Simulation summary

ordered In₀.₅Al₀.₅N (space group R3m)
functional: HSE06@PBE
calculated direct band gap: 1.915 eV
experiment: In0.5Al0.5N (alloy, wurtzite, P63mc): optical gap 2.56 eV (film, sputtered on sapphire, degenerate n-type 10^20-10^21 cm-3, Burstein-Moss shifted)

wurtzite GaP
functional: DFT (PBEsol)
me*: 0.18 mₑ
experiment: GaP (zincblende, F-43m): electron mass 0.35 m_e

TiNiSi (space group F-43m)
functional: DFT (PBEsol)
calculated E_gap: 0.76 eV

InAl2PAs2 (space group I-4m2)
functional: DFT (PBEsol)
atomic volume: 23.6 A^3/atom